| Crystal | System | Method | Remark | Result |
|---|---|---|---|---|
| H at a regular Si–Si bond near the interface of SiO2 on Si0.75Ge0.25(001) held at the Si lattice constant by strain | in the Si0.75Ge0.25, 1.5 Å away from interface 1 | TASK | one site in one model; one charge is only metastable; the passivant doesn't stay bonded at the defect; the defect moves or rebonds away from this site; the same calculation in HSE06 missed its lab check | defect transition level (+1/0) above EV of Si0.75Ge0.25 -0.25 eV |
| Ge vacancy near the interface of pseudomorphic Si on Si0.75Ge0.25(001) | depth 2.1 Å in Si0.75Ge0.25 from interface 1, 4 Si nearest neighbours | TASK | one site in one model; one charge is only metastable; the same calculation in HSE06 missed its lab check | defect transition level (+2/+1) above EV of Si0.75Ge0.25 -0.29 eV |